The band of the rock of CH3 bonded to Si (mixed with the antisymmetric Si-C stretch of CH3 bonded to Si; the 3rd highest in wavenumber of 3 such; 3 modes per cell) at the reacting site after the step SiMe3Cl → SiMe3* + Cl* on bare Si(100), with buckled dimers (p(2×2)) (1.2 nm² cell) was studied in PBEsol (remark: not checked against measurements; the product may have lower forms; rough, from few k-points), where its IR intensity per cell summed over both in-plane directions equals 37 km/mol.
An In atom (neighbours O at 2.11, 2.12, 2.12, 2.14 and 2.33 Å; nearest metal In at 3.19 Å; 3.94 Å from the defect) at an O vacancy holding one H (charge 0; as H on metal; the missing O was bonded to 3 In; nearest metals In at 2.1 Å, In at 2.5 Å, In at 2.5 Å, In at 3.3 Å and In at 3.6 Å) in non-crystalline In2O3 was studied in HSE06 on r²SCAN geometries (remark: not checked against measurements; a learned potential made the glass; it may ionize in a larger cell; this method's Ga and In couplings were 30 to 70% too small in two measured radicals; the isotropic part lacks core polarization; this form is never the stable one in HSE06), where its ¹¹⁵In isotropic hyperfine coupling constant equals 77.8 MHz, its principal value of A(¹¹⁵In) with the smallest magnitude equals 67.0 MHz, its principal ¹¹⁵In hyperfine coupling constant of intermediate magnitude equals 68.1 MHz and its ¹¹⁵In hyperfine coupling tensor principal component (largest in magnitude) equals 98.3 MHz.
Within r²SCAN+rVV10, an m-HfO2 (100) slab in vacuum (P21/c, 6 cation layers) (surface excess of 2 O per 27 Å² on each side, as peroxo species) (remark: not checked against measurements) is found to have a cation-plane spacing d(1–2), numbered from the outermost plane, mean of top and bottom of 2.294 Å, a cation-plane spacing d(2–3), numbered from the outermost plane, mean of top and bottom of 2.784 Å and a cation-plane spacing d(3–4), numbered from the outermost plane, mean of top and bottom of 2.244 Å.
Within r²SCAN+rVV10, polar orthorhombic (Pca21) HfO2 with La on 6.25% of the cation sites, Gd on 6.25% of the cation sites and compensating vacancies on 3.12% of the O sites (stress-free, one quasi-random Hf28La2Gd2O62 cell, uniform polarization reversal through the tetragonal structure) (remark: includes an atom's hop to another site; 4f levels left out) is found to have a saddle-point volume per cation site of 34.02 Å3 and a calculated band gap (at the transition state) of 4.39 eV.
The reaction Si-N + NH3 → Si-NH2 + H-N of one molecule with one Si-N bond in SiBCN (amorphous, 8 at% H, model formula Si28B24N54C8H10) (attack on Si bonded to 2 N and 1 C, at one 1.71 Å bond chosen for a low-energy TS, the leaving N linking 3 Si with angles of 112° and 114° to that bond) was studied in r²SCAN+rVV10 (remark: this method missed its lab check on reaction energies; the glass is a bond-switching model; this glass's gap and easiest reactions may be those of defects; the attacked bond doesn't fully break), where its G(products) − G(reactants) at 25 °C with each gas at 1 bar equals -0.37 eV, its G(products) − G(reactants) at 400 °C with each gas at 1 bar equals 0.28 eV and its G(products) − G(reactants) at 900 °C with each gas at 1 bar equals 1.11 eV.
tetragonal CaAu2Si2 (I4/mmm) (r2SCAN-relaxed structure) was studied in LAK + Boltzmann transport with a constant mean free path (remark: not checked against measurements), where its Δρ_⊥/ρ_0 (orbital, averaged over three axes, Bλ = 100 T·nm) equals 0.54 %, its Δρ_⊥/ρ_0 (orbital, averaged over three axes, Bλ = 1000 T·nm) equals 19 %, its orbital Δρ/ρ (B ∥ I, three-axis average, Bℓ = 100 T nm) equals 0.25 % and its orbital Δρ/ρ (B ∥ I, three-axis average, Bℓ = 1000 T nm) equals 11 %.
The band of the Si-O stretch of OH bonded to Si (mixed with the motion of the slab's own bonds; bend of OH bonded to Si; the higher in wavenumber of 2 such; one mode per cell) at the reacting site before the step O-MoCl4* + H2O → O-MoCl3(OH)* + HCl (earlier: MoCl5 binds at O-H and loses Cl as HCl) on α-cristobalite SiO2(101) with 4.9 single silanols per nm² (1.6 nm² cell) was studied in r²SCAN+rVV10 (remark: not checked against measurements), where its IR intensity per cell with the field normal to the surface equals 150 km/mol.
Within LDA, BaSnO3 perovskite (coherent (111) film at -2% biaxial strain, one C2/c domain, pseudocubic axes a, b, c from shortest to longest, 0 K, strain held constant) (remark: not checked against measurements; its symmetry isn't settled) is found to have a smallest eigenvalue of the static dielectric tensor of 17.4, an intermediate principal static dielectric constant of 17.9 and a largest principal component of the total (electronic + ionic) static dielectric tensor of 19.6.
gaseous AlMe2(NMe3)⁺ (singlet, cation of: dimethyl(trimethylamine)aluminium) was studied in ωB97X-D3(BJ), where its ZPVE equals 5.353 eV.
Within ωB97M-V//ωB97X-D3(BJ), the gas-phase dissociation BH2(OiPr)⁺ → BH2 + OiPr⁺ (rearranged) (remark: not checked against measurements) is found to have a dissociation energy D_0 of 1.70 eV.
Within dielectric-dependent range-separated hybrid r²SCAN, Sb on Sn's site in free-standing monolayer 1T-SnSe2 is found to have a highest stable charge state of 1 e and a most negative stable charge state of -1 e.
Within r²SCAN+rVV10, the reaction Zr* + F* + Ga(NMe2)3(g) → Zr(NMe2)* + GaF(NMe2)2(g) at a top Zr atom (originally bonded to 6 F) on β-ZrF4(100) (1.54 nm² cell) (remark: not checked against measurements) is found to have a reaction energy of the ligand uptake step of -0.11 eV.
Within harmonic transition-state theory on rev-vdW-DF2, SiH3SiH2SiH2* dissociation to SiH2SiH2* and SiH3* on the silicon-terminated hexagonal MoSi2(10-11) surface (remark: this method missed its lab check on barriers; only an estimate, as no saddle converged; further bonds break past the saddle) is found to have a base-10 logarithm of the per-site reverse rate constant in s⁻¹ at 300 °C and unit coverages of -1.7.
an N DB with three Al back bonds near the Al2O3/(0001) Al0.25Ga0.75N interface (1.1 Å into the Al0.25Ga0.75N from interface 2, the N face, (000-1), of Al0.25Ga0.75N against Al2O3, total charge 0, reaction: N• + H2 → N-H + H) was studied in RPBE (remark: one path at one site in one model; the start was held apart, and is no minimum; the H2 is bound to the site; the released atom ends up bonded, not free; not checked against measurements), where its initial-state energy relative to the isolated neutral dangling bond and gas-phase H2 equals 0.86 eV.
a short-circuited metal-insulator-metal stack (metal: Cu(111), insulator: wurtzite AlN(0001)) (ferroelectric: 8 cation layers, single domain, electrodes: FCC Cu strained to the ferroelectric, interfaces: abrupt) was studied in PBEsol with a finer k-mesh on r²SCAN+rVV10 geometries (remark: the same calculation in HSE06 missed its lab check), where its Schottky barrier for electrons Φ_Bn (P away from the contact) equals 2.69 eV, its electron Schottky barrier height with polarization pointing toward the interface equals 2.30 eV, its hole SBH at the interface on the tail side of the polarization vector equals 1.52 eV and its Φ_p (P pointing toward the interface) equals 1.91 eV.
Within r²SCAN+rVV10//rev-vdW-DF2, adsorbed Ni(PF3)2 on the Ni-terminated (100) surface of δ-Ni2Si (axis convention b < a < c) (remark: the same calculation in rev-vdW-DF2 missed its lab check; some starts fell apart, so it may be short-lived) is found to have a formation energy w.r.t. Ni(s) + HF(g) + PH3(g) + H2(g) of -5.66 eV.
Within HSE06 on r²SCAN geometries, a Zn atom (bonded to 4 O; 3.63 Å from the defect) at an O vacancy holding one H (charge +1; as H on metal; the missing O was bonded to 1 In, 1 Ga and 2 Zn; nearest metals Zn at 1.9 Å, Ga at 1.9 Å, In at 2.2 Å, Zn at 2.4 Å and In at 3.4 Å) in amorphous In-Ga-Zn oxide (In:Ga:Zn = 1:1:2) (remark: such values missed their lab check; a learned potential made the glass) is found to have a ⁶⁷Zn quadrupolar coupling constant C_Q of 15.8 MHz.
Within ωB97M-V//ωB97X-D3(BJ), the gas-phase ion-pair formation e⁻ + As(vinyl)2 → As(vinyl)⁻ + C2H3⁺ + e⁻ (remark: not checked against measurements) is found to have a thermochemical reaction threshold ΔE(0 K) of 10.51 eV.
an adsorbed Ta monomer at a type-B step (triangular microfacet) on Cu(111) was studied in r²SCAN+rVV10 (remark: this method missed its lab check on metal adatoms; the adatom is metastable, as it's lower once it enters or rearranges the surface; functionals disagree on its spin), where its adsorption energy at the step foot, relative to the free atom (negative = bound) equals -5.497 eV.
A C_Si center in beta-Si3N4 (charge 0, Cs symmetry, local vibrational mode: the highest of 3, in a phonon gap) was studied in RPBE at r²SCAN's lattice (remark: its lab check passed, but had no case like this), where its harmonic wavenumber ν̃ equals 799 1/cm.
aqueous [Co(C6H5O3)(H2O)4]⁺ (octahedral, quartet, ligand bound by 1 carbonyl O and 1 phenolic O; ligand, in any protonation state: maltolate) was studied in ωB97M-V/SMD//B3LYP-D4 with no outer waters, where its partial charge on Co from IAO population analysis equals 1.41 e, its intrinsic atomic orbital charge on the maltolate ligand equals -0.74 e, its mean q_IAO per H₂O ligand equals 0.08 e, its net atomic charge of the most positive H from IAO population analysis equals 0.433 e and its Co spin population equals 2.78.
dissociative electron attachment to gas-phase MnCl(CO)3 yielding Mn(CO)3⁻ + Cl was studied in B2GP-PLYP-D3(BJ)//ωB97X-D3(BJ) (remark: not checked against measurements; the double hybrid and the other functionals disagree; a ground state's spin is unsure), where its thermochemical reaction threshold ΔE(0 K) equals 4.31 eV.
A free-standing 1.42 nm thick (111) film of cubic Ag (Fm-3m) ([1-21] transport, 6 ML slab, 300 K) was studied in r2SCAN (remark: not checked against measurements), where its ballistic electrical conductance per unit width with a rigid -0.2 eV shift of the Fermi level equals 15.6 G₀/nm, its ballistic electrical conductance per unit width with a rigid -0.1 eV shift of the Fermi level equals 15.7 G₀/nm, its ballistic electrical conductance per unit width with a rigid +0.1 eV shift of the Fermi level equals 15.8 G₀/nm and its ballistic electrical conductance per unit width with a rigid +0.2 eV shift of the Fermi level equals 16.0 G₀/nm.
an unsupported 10-cation-layer slab model of the rutile (P42/mnm) TiO2 (001) surface (2×2 supercell, 4 HCl adsorbed on each surface per 84 Å² cell) was studied in r²SCAN+rVV10 (remark: not checked against measurements; sensitive to the arrangement of H), where its unsigned vacuum potential jump ΔV_vac between opposite faces equals 0.02 eV and its IP − IP_bare (each from the bulk valence band edge and averaged over both faces) equals 2.05 eV.